DFT results

Calculations on ScMnCo2Ge2 (Pmn21, No. 31) with r2SCAN meta-GGA yield a total magnetic moment per atom of 0.0 μB per atom.